{"formula": "Cs2PtIn4", "sg": "I4/mmm", "xc": "r2SCAN+rVV10", "mean atomic volume [A^3/atom]": 42}
{"formula": "ScPd2", "sg": "P6_222", "xc": "PBEsol", "bulk modulus K [GPa]": 148}
{"formula": "La23RuO24(O2)12", "sg": "Pm", "xc": "HSE06", "calculated energy band gap [eV]": 2.9}
{"formula": "Ba2GaTaO6", "sg": "Fm-3m", "xc": "HSE06", "calculated minimum direct energy gap [eV]": 5.52, "calculated electronic band gap Eg with SOC included [eV]": 5.43}
{"formula": "W5Ge", "sg": "P4/nmm", "case": "(001) surface", "xc": "r2SCAN", "surface formation energy [J m-2]": 1.2}
{"formula": "LiGaSe2(112) surface", "sg": "P-4m2", "xc": "r2SCAN+rVV10", "ionization potential (IP) [eV]": 6.1}
{"formula": "ReTe2", "sg": "P-1", "xc": "r2SCAN+rVV10", "mean atomic volume [A^3/atom]": 26}
{"formula": "Al7Cr8Sb8PoO48", "sg": "Cmm2", "xc": "r2SCAN+U", "mean atomic volume [A^3/atom]": 10}
{"formula": "Pt4Bi3Sb5", "sg": "R3", "xc": "PBEsol", "D_calc [g/cm^3]": 11.86, "total DOS at the Fermi energy [per eV per atom]": 0.19}
{"formula": "LaCoGa", "sg": "C2/m", "xc": "r2SCAN", "remark": "the magnetic order is undecided", "largest atom-resolved magnetic moment [μ_B]": 0.20, "μ_0M_s [T]": 0.00, "absolute value of the spin polarization at EF [%]": 0.00, "FM stabilisation energy against the most favourable competing order [meV per magnetic atom]": -1}
{"formula": "ordered CdSe0.5S0.5", "sg": "I4_1/amd", "xc": "r2SCAN", "magnetization M [Bohr magnetons per atom]": 0.0}
{"formula": "In2HfTe4", "sg": "P-3m1", "xc": "HSE06", "calculated minimum direct energy gap [eV]": 1.10, "calculated electronic band gap Eg with SOC included [eV]": 0.20}
{"formula": "Be2SiC2", "sg": "P6_3cm", "xc": "r2SCAN", "D_calc [g/cm^3]": 2.79, "energy relative to the most stable decomposition products [meV/atom]": 93, "atomisation energy per atom [eV/atom]": 5.70}
{"formula": "Ni4Al5S", "sg": "I4/mmm", "xc": "r2SCAN", "bulk modulus K [GPa]": 47}
{"formula": "MoZn", "sg": "Cmme", "xc": "PBEsol", "magnetization M [Bohr magnetons per atom]": 0.0}
{"formula": "Ni7Cu4Zn", "sg": "P6_3", "xc": "r2SCAN", "mean atomic volume [A^3/atom]": 11}